[r²SCAN+U+rVV10] Fr2NaVCl6 (francium sodium vanadium chloride) (Fm-3m, #225): magnetic moment per atom = 0.2 μB per atom
[r²SCAN] Ce6PuCoSn2 (Fm-3m): magnetic moment per atom = 0.0 μB per atom
[r²SCAN] Cr5Te2Se6 (C2/m): magnetic moment per atom = 1.1 μB per atom
[r²SCAN] NbNi15Cu4 intermetallic (P4/mmm, #123): magnetic moment per atom = 0.3 μB per atom
[r²SCAN] Ba12InGa5 intermetallic (C2/m, #12): magnetic moment per atom = 0.1 μB per atom
[r²SCAN] V2RhPd intermetallic (P4/mmm, #123): magnetic moment per atom = 0.0 μB per atom
[r²SCAN] Ti5Co7 intermetallic (P-3m1, #164): magnetic moment per atom = 0.0 μB per atom
[r²SCAN] Cr2Pd9Zn intermetallic (P4/mmm, #123): magnetic moment per atom = 0.0 μB per atom
[r²SCAN+U] SrTi2Nb2O6 (strontium titanium niobium oxide) (P4/mmm, #123): magnetic moment per atom = 0.0 μB per atom
[r²SCAN] YZrCo8B2 (yttrium zirconium cobalt boride) (Cmmm, #65): magnetic moment per atom = 0.0 μB per atom
[r²SCAN+U] FrFe(SO4)2 (P-3, #147): magnetic moment per atom = 0.0 μB per atom
[r²SCAN] ScCrRh14 intermetallic (P4/mmm, #123): magnetic moment per atom = 0.0 μB per atom
[r²SCAN] Ni4RhCu4 (I4/mmm): magnetic moment per atom = 0.3 μB per atom
[r²SCAN+U] BaCo2V2O8 (barium cobalt vanadate) (I4_1/acd, #142): magnetic moment per atom = 0.0 μB per atom
[r²SCAN+rVV10] HfNb2Se6 (hafnium niobium selenide) (C2/m, #12): magnetic moment per atom = 0.0 μB per atom
[r²SCAN] Co13Pt3 (P-6m2): magnetic moment per atom = 1.6 μB per atom